Formula & Symmetry & Case & Method & Remark & Result \\
\hline
Y3NiIn5 & P-62m & - & HSE & - & calculated band gap 0.00 eV \\
Ta2Co2Al & P4/mbm & - & GGA-PBEsol & - & volume 14.0 Å³ per atom \\
Tl2SnH5F & I4mm & - & optPBE-vdW & - & median energy of the optical transitions 5.371 eV \\
BaNi3 & R-3m & +1.5% biaxial strain in the (0001) plane & r²SCAN & - & lattice constant a 4.147 Å; lattice constant c 15.85 Å; density 6.616 g/cm³; mean distance to the nearest neighbour 2.513 Å; shortest distance from Ni to its first shell of neighbours 2.403 Å; longest distance from Ni to its first shell of neighbours 2.429 Å \\
ScU3Cu8Si8 & I4mm & +1.5% biaxial strain in the (001) plane & MACE-MPA-0 (machine-learned potential) & - & volume 15.7 Å³ per atom \\
CdPb3Zn4Se8 & P3m1 & - & GGA-PBEsol & doubtful: the gap is so narrow that the bands may be inverted & hole mass (harmonic mean over directions) 0.397 m_e \\
B8P6SbAs & Amm2 & -3.6% uniaxial strain along [001], other dimensions held & GLLB-SC & - & hole mass (harmonic mean over directions) 0.355 m_e \\
Ge3Si3N8 & R3 & +3% uniaxial strain parallel to [0001] & GGA-PBEsol & - & volume 10.7 Å³ per atom \\